Simulation summary

## Pb2ZrTiO6 (Amm2)
LDA results
hole effective mass (harmonic mean over directions): 0.529 m0

## W2Mo2S7Se (Pm)
GLLB-SC results
hole effective mass (harmonic mean over directions): 0.752 m0

## TiRuTe (#216)
PBEsol results
hole effective mass (harmonic mean over directions): 0.607 m0
Voigt–Reuss–Hill shear modulus: 58.76 GPa
E_VRH: 157.4 GPa
elastic stiffness c11: 242.0 GPa
elastic stiffness c12: 123.7 GPa

## LiNbO2 (P63/mmc), +1% biaxial strain in the (0001) plane
PBEsol results
hole effective mass (harmonic mean over directions): 0.605 m0
strain-induced change in total energy: 2.855 meV atom⁻¹
average in-plane normal stress (+ tensile, − compressive): 5.299 GPa

## SrHgPBr (#25)
LDA results
remark: doubtful: the gap is so narrow that the bands may be inverted
hole effective mass (harmonic mean over directions): 0.928 m0

## In2Ga3AlAs6 (#1), (001)-plane biaxial strain: +2.4%
r2SCAN results
hole effective mass (harmonic mean over directions): 0.109 m0
strain-induced change in total energy: 12.67 meV atom⁻¹
average in-plane normal stress (+ tensile, − compressive): 3.389 GPa

## CsBa2PI2 (#187), applied [0001]–[11-20] shear of +1.12%
optB86b-vdW results
hole effective mass (harmonic mean over directions): 2.210 m0

## PI3 (#148), pressure: 4 GPa
rev-vdW-DF2 results
hole effective mass (harmonic mean over directions): 0.536 m0

## W3MoS2Se6 (#156), -1.2% uniaxial deformation along [11-20]
PBE+D3(BJ) results
hole effective mass (harmonic mean over directions): 1.064 m0
strain-induced change in total energy: 1.894 meV atom⁻¹
applied uniaxial stress (σ > 0 for tension): -2.540 GPa

## Hf2Zr2S3Se5 (#156), (0001)-plane biaxial strain: +3%
PBE results
hole effective mass (harmonic mean over directions): 0.529 m0

## CaTiO3 (#38)
RPBE results
hole effective mass (harmonic mean over directions): 1.335 m0

## Ba2ZrPbO6 (Fm-3m), +0.75% biaxial strain in the (111) plane
r2SCAN+rVV10 results
remark: doubtful
hole effective mass (harmonic mean over directions): 1.294 m0

## alpha-Si3N4 (#159), (0001)-plane biaxial strain: -1.5%
GFN1-xTB (tight binding) results
hole effective mass (harmonic mean over directions): 2.452 m0

## cotunnite (PbCl2), (001)-plane biaxial strain: +3%
r2SCAN results
remark: doubtful
hole effective mass (harmonic mean over directions): 4.205 m0

## GaInBN3 (#156)
PBE results
hole effective mass (harmonic mean over directions): 0.404 m0

## In2GaYN4 (P3m1)
PBEsol results
hole effective mass (harmonic mean over directions): 0.337 m0

## Mo2SSe3 (P3m1), -1% biaxial strain in the (0001) plane
GFN1-xTB (tight binding) results
remark: doubtful: it relaxed to a cell whose proportions differ from the given one's by over 8%
hole effective mass (harmonic mean over directions): 1.273 m0
strain-induced change in total energy: 2.115 meV atom⁻¹
average in-plane normal stress (+ tensile, − compressive): -1.713 GPa

## Sr2ZrPbO6 (#25), pressure: 6 GPa
PBEsol results
remark: doubtful
hole effective mass (harmonic mean over directions): 1.077 m0

## Sn3S4Se2, two-dimensional (2D) nanosheet, uniaxial strain of +1.5% in the sheet plane, transverse to the shortest primitive vector
PBE+D3 results
hole effective mass (harmonic mean over directions): 0.405 m0

## HfTi2SiO8 (#6), +3% [010] uniaxial strain, lateral dimensions fixed
LDA results
remark: doubtful: the differences between the cells may be largely numerical noise or rounding
hole effective mass (harmonic mean over directions): 1.707 m0

## hexagonal BN, applied [11-20]–[1-100] shear of +0.75%
rev-vdW-DF2 results
remark: doubtful
hole effective mass (harmonic mean over directions): 0.957 m0

## Hf3ZrO8 (Pmm2), +1% uniaxial strain along [001], other dimensions held
LDA results
remark: doubtful
hole effective mass (harmonic mean over directions): 1.232 m0

## Ga5AlN6 (#156)
r2SCAN+rVV10 results
hole effective mass (harmonic mean over directions): 0.550 m0

## HfSiC2 (R3m)
LDA results
remark: doubtful
hole effective mass (harmonic mean over directions): 1.248 m0